Simulation summary

PbSnSe2 [P1, triclinic], neutral Se vacancy (site 4 of 6), pure-element reservoirs, 24-atom supercell by PET-OMAD-S (machine-learned potential) -> formation energy 2.02 eV